Pb2PNbO6 in Pmm2 | MACE-MPA-0 (machine-learned potential) | ΔE_f -1.82 eV/atom
ZrWTe4 in P2/m | rev-vdW-DF2 | volume per atom 27.0 A^3/atom
Zr5CP4 in R-3m, 6 GPa | DFT-PBEsol | a 3.550 angstrom | length of lattice vector c 44.71 angstrom | density ρ 6.045 g/cm^3 | mean nearest-neighbour distance 2.509 angstrom | average distance from the P site to its 6 nearest neighbors 2.575 angstrom
Li4Hg2SiGeO8 in Pm | HSE06@PBE | calculated bandgap energy 2.90 eV
In2SbAs in P-4m2, +3% uniaxial strain along [001] | WC | volume per atom 32.2 A^3/atom
NbWS3Te in Pm, -0.5% (001) biaxial strain | PBE+D3(BJ) | energy difference ΔE with respect to the unstrained lattice 0.892 meV/atom | mean in-plane normal stress in the tension-positive convention -0.963 GPa
Cs2HgTe2 in Pbam, lattice parameters set to Cs2HgSe2 values | DFT-PBEsol | mean nearest-neighbour distance 3.013 angstrom | mean first-shell distance at the Te site 2.595 angstrom
defect chalcopyrite mercury gallium telluride | rSCAN (remark: doubtful: it includes the strain energy of another functional's geometry) | ΔE_f -0.38 eV/atom